When a free-standing cubic (P-43m) HfO2(111) slab with 8 cation layers (clean slab with symmetry constraints) is calculated with r2SCAN+rVV10 (remark: this method missed its lab check; keeps its phase only while its symmetry is held), the change from the bulk in the spacing between cation layers 7 and 8 (counted from the face with the higher vacuum level) is -1.8 %.
We ran r2SCAN+rVV10 on a freestanding (101)-oriented ZrO2 thin film 8 cation layers thick, cut from the ferroelectric orthorhombic Pca2_1 phase (37 Å² surface cell, each face with 1 O replaced at 2 F per O, polar along [001], faces identified by polarization as cut) (remark: not checked against measurements; the film left that phase as it relaxed, and what it became depends on the search) and found that its change from the bulk in the spacing between cation layers 7 and 8 (counted from the polarization's positive face) is -18.1 %.
We ran r2SCAN+rVV10 on a free-standing (101) film of 8 cation layers cut from polar orthorhombic (Pca21) Hf0.5Zr0.5O2 (polar axis c, Hf and Zr in alternate planes, with 4 H2O taken up on each face per 37 Å² cell) (remark: not checked against measurements; it may have no barrier to the lower form; only metastable) and found that its change from the bulk in the spacing between cation layers 7 and 8 (counted from the polarization's positive face) is 1.5 %.